{"compound": "InGaZnO4 (amorphous, quench rate = 270 K/ps)", "system": "O atom (bonded to 3 In and 1 Zn; 3.14 Å from the defect) at an O vacancy holding one H (charge -1; as H on metal; the missing O was bonded to 1 In, 1 Ga and 1 Zn; nearest metals Zn at 1.6 Å, In at 2.0 Å, Ga at 2.5 Å, Zn at 3.1 Å and Zn at 3.5 Å)", "method": "HSE06 on r2SCAN geometries", "remark": "such values missed their lab check; a learned potential made the glass; it may ionize in a larger cell; metals trap two of the electrons, and in HSE06 such forms are almost never as stable as charge +1; includes a lasting rearrangement of the glass", "quadrupole coupling C_Q of ¹⁷O [MHz]": 1.36}